First-principles data

| crystal | theory | remark | result |
|---|---|---|---|
| orthorhombic LaOS(110)/tetragonal LaOF(101) heterojunction | r2SCAN+rVV10 with HSE06 band edges | - | valence offset (film less substrate) 2.96 eV; conduction offset (film less substrate) -0.918 eV |
| rock-salt SrPo(100) with a scheelite-type HfGeO4(001) overlayer | r2SCAN+rVV10 | - | work of separation 0.654 J/m²; shortest distance across 2.70 Å; interface dipole 0.432 eV |
| Sb dissolved in Cu at 450 K | r2SCAN meta-GGA | - | free energy of segregation to grain boundaries -0.733 eV; segregation energy at the deepest site -1.09 eV; volume added per dissolved atom 11.6 Å³ |
| Ni3Bi/a-HfO2 interface | r2SCAN meta-GGA | a learned potential made the glass; this method failed a lab check: effective work function on HfO₂ | effective work function 4.17 eV |
| In(101)/arsenene monolayer junction | r2SCAN+rVV10 with HSE06 band edges | this method failed a lab check: a barrier's change between two contacts, against spectra | electron barrier 0.547 eV; hole barrier 1.56 eV |
| bilayer TaRuTe4 | r2SCAN+rVV10 | - | normal stiffness 43.7 GPa/nm; shear stiffness 19.4 GPa/nm; gap between the layers' outermost nuclei 2.78 Å |
| orthorhombic Sr2Ta2O7(010) with an orthorhombic Pd3B(001) overlayer | r2SCAN+rVV10 | - | shortest distance across 1.42 Å; interface dipole 1.48 eV |
| I4/m Nb5Se4(110) on I-43m Li3NbO4(110) | r2SCAN+rVV10 | this method failed a lab check: work of separation | work of separation 0.594 J/m² |